Simulation summary

crystal; system; functional; remark; result
reconstructed F-terminated a-Al2O3 surface; one impact of a neutral 25 eV Ar atom, target at 0 K, bombarded at normal incidence, line of incidence 0.41 Å from Al (1.6 Å below the surface) and 1.94 Å from O (0.8 Å below), depth zero at the highest host atom, negative on the vacuum side; r²SCAN molecular dynamics; "one trajectory, not a mean; a learned potential made the glass"; "increase in potential energy at t = 1.2 fs -0.05 eV; increase in potential energy at t = 7.1 fs 0.01 eV; increase in potential energy at t = 13 fs 0.68 eV; increase in potential energy at t = 19 fs 4.02 eV; increase in potential energy at t = 25.4 fs 13.69 eV; increase in potential energy at t = 28.3 fs 13.57 eV"
clean TiN(100) surface; one impact of a neutral 25 eV Xe atom, normal incidence, aimed 0.1 Å from the highest Ti atom, along a line passing 0.10 Å from Ti 0.2 Å below the top and 0.10 Å from N 2.2 Å below the top, slab at 0 K, depths measured down from the host's highest atom, negative above it; r²SCAN molecular dynamics; one trajectory, not a mean; "increase in potential energy at t = 1.3 fs -0.04 eV; increase in potential energy at t = 11.6 fs -0.07 eV; increase in potential energy at t = 22.3 fs -0.07 eV; increase in potential energy at t = 33 fs 0.40 eV; increase in potential energy at t = 44.1 fs 4.67 eV; increase in potential energy at t = 51.8 fs 10.00 eV"
bare p(2×2) buckled-dimer (100) surface of silicon modified by adding 6.8 HBr per square nanometer; recoil ejection of SiBr3(SiH) from the surface, single trajectory, recoil energy 7.341 eV, whole SiBr3(SiH) group kicked along the outward surface normal, 2 Si–Si bonds to the surface, group's Si atom 3.10 Å below the topmost atom, 1.18 nm² cell, 0 K; r²SCAN molecular dynamics; -; "increase in potential energy at t = 453.15 fs 5.35 eV; increase in potential energy at t = 614.63 fs 5.38 eV"
rearranged form of amorphous HfO2 with F, then modified (O replaced by 2 F: 3.3 per nm²); recoil ejection of HfF5 from the surface, kick along the outward normal to the group HfF5 as a whole with ligands that it shared with its neighbours, which has 1 Hf-O, 1 Hf-F and 4 F-Hf bonds to the surface and whose Hf lies 2.21 Å below the highest atom, 1.19 nm² cell at 0 K, one trajectory after a recoil of 15.99 eV; r²SCAN molecular dynamics; "may be off, as the trajectory didn't conserve energy well; a learned potential made the glass"; "increase in potential energy at t = 141.78 fs 7.60 eV; increase in potential energy at t = 167.52 fs 8.79 eV; increase in potential energy at t = 194.36 fs 8.71 eV; increase in potential energy at t = 221.36 fs 7.92 eV; increase in potential energy at t = 248.36 fs 9.43 eV; increase in potential energy at t = 274.94 fs 8.43 eV"
reconstructed clean m-ZrO2(001) surface; recoil ejection of Zr from the surface, outward normal impulse on the zirconium atom, bound to the surface via 5 oxygen neighbors and recessed 0.92 Å from the highest atom, recoil energy 12.57 eV, one trajectory in a 1.07 nm² cell at 0 K; r²SCAN molecular dynamics; may be off, as the trajectory didn't conserve energy well; "increase in potential energy at t = 110.25 fs 9.23 eV; increase in potential energy at t = 140.15 fs 9.77 eV; increase in potential energy at t = 174.64 fs 9.92 eV; increase in potential energy at t = 220.82 fs 10.23 eV"
clean Cu(111); one impact of a neutral 5 eV Cl atom, 0° off-normal, 0 K slab, initial line of flight 0.71 and 1.90 Å from two Cu atoms of the top layer, depth z positive into the slab from the outermost host atom; r²SCAN molecular dynamics; "the total energy wasn't well conserved; one trajectory, not a mean"; "increase in potential energy at t = 1.3 fs -1.74 eV; increase in potential energy at t = 11.4 fs -2.71 eV; increase in potential energy at t = 21 fs -3.16 eV; increase in potential energy at t = 31.9 fs 1.47 eV; increase in potential energy at t = 34.1 fs 1.04 eV; increase in potential energy at t = 53.8 fs -0.73 eV"
α-quartz SiO2(0001) with 9.7 geminal silanols per nm², after adding 5.6 HCl per nm²; one impact of a neutral 25 eV Ar atom, incident along the normal, aimed at a point 0.1 Å from the highest Si atom, on a line that passes 1.22 Å from Cl 0.6 Å above the top and 0.10 Å from Si 1.1 Å below the top, slab at 0 K, depths below the host's highest atom, negative above it; r²SCAN molecular dynamics; "the total energy wasn't well conserved; one trajectory, not a mean"; "increase in potential energy at t = 1.2 fs -0.01 eV; increase in potential energy at t = 7.1 fs 0.08 eV; increase in potential energy at t = 13 fs 0.90 eV; increase in potential energy at t = 19 fs 4.42 eV; increase in potential energy at t = 24.1 fs 7.60 eV; increase in potential energy at t = 26.9 fs 7.15 eV"
unsupported monolayer graphene; one impact of a neutral 25 eV F atom, 0° off-normal, 0 K slab, initial line of flight 1.10 and 1.11 Å from two C atoms of the top layer, depth z positive into the slab from the outermost host atom; r²SCAN molecular dynamics; one trajectory, not a mean; increase in potential energy at t = 145.5 fs 9.10 eV
bare p(2×2) buckled-dimer (100) surface of germanium modified by adding 1.6 HF per square nanometer; recoil ejection of F from the surface, 5.227 eV primary knock-on atom F in the topmost position, 1 F–Ge bond to the slab, directed along the normal toward vacuum, 1.28 nm² cell, 0 K, one simulation; r²SCAN molecular dynamics; -; "increase in potential energy at t = 7.75 fs 1.30 eV; increase in potential energy at t = 16.65 fs 2.61 eV; increase in potential energy at t = 27.15 fs 3.41 eV; increase in potential energy at t = 40.65 fs 3.89 eV; increase in potential energy at t = 55.65 fs 4.15 eV"
clean RuAl(110) surface; recoil ejection of Ru from the surface, kick along the outward normal to the Ru atom, which has 4 Ru-Ru and 6 Ru-Al bonds to the surface and is outermost, 1.00 nm² cell at 0 K, one trajectory after a recoil of 7.863 eV; r²SCAN molecular dynamics; -; "increase in potential energy at t = 153.13 fs 7.08 eV; increase in potential energy at t = 203.77 fs 7.10 eV"
unsupported monolayer h-BN; one impact of a neutral 15 eV Ar atom, impinging along the normal, aimed 0.1 Å from the highest B, with the line 0.10 Å from an B atom and 1.38 Å from an N atom at the top, surface at 0 K, depths below the host's highest atom (above it negative); r²SCAN molecular dynamics; one trajectory, not a mean; "increase in potential energy at t = 1.3 fs -0.03 eV; increase in potential energy at t = 8.9 fs 0.10 eV; increase in potential energy at t = 16.6 fs 1.30 eV; increase in potential energy at t = 26.2 fs 6.92 eV; increase in potential energy at t = 29.8 fs 8.72 eV; increase in potential energy at t = 61.9 fs 8.25 eV"
initially bare amorphous InGaZnO4, then modified (added HBr: 1.7 per nm²); recoil ejection of Br from the surface, kick along the outward normal to the Br atom, which has 1 Br-Ga bond to the surface and lies 0.52 Å below the highest atom, 1.16 nm² cell at 0 K, one trajectory after a recoil of 4.917 eV; r²SCAN molecular dynamics; a learned potential made the glass; "increase in potential energy at t = 16.3 fs 0.74 eV; increase in potential energy at t = 32.8 fs 1.64 eV; increase in potential energy at t = 52.3 fs 2.42 eV; increase in potential energy at t = 76.3 fs 3.12 eV; increase in potential energy at t = 104.8 fs 3.57 eV; increase in potential energy at t = 139.3 fs 3.81 eV"
single layer of WSe2; recoil ejection of Se from the surface, one trajectory, outermost Se atom with 3 Se-W bonds to the surface given 7.022 eV at 50° from the outward surface normal, random unshadowed azimuth, cell area 1.51 nm², T = 0 K; r²SCAN molecular dynamics; -; increase in potential energy at t = 271.16 fs 5.90 eV
Si3N4(0001) (β phase, OH coverage: 6.0 nm⁻², NH coverage: 6.0 nm⁻²); one impact of a neutral 50 eV Ar atom, normal incidence, trajectory passing 1.51 Å from a H atom 1.1 Å above the top and 0.44 Å from a H atom 0.5 Å above the top, slab at 0 K, depth measured down from the host's highest atom, negative above it; r²SCAN molecular dynamics; one trajectory, not a mean; "increase in potential energy at t = 34.1 fs 31.93 eV; increase in potential energy at t = 68 fs 32.30 eV; increase in potential energy at t = 101.6 fs 21.73 eV; increase in potential energy at t = 138.4 fs 17.33 eV; increase in potential energy at t = 161.6 fs 17.74 eV; increase in potential energy at t = 201.9 fs 15.07 eV"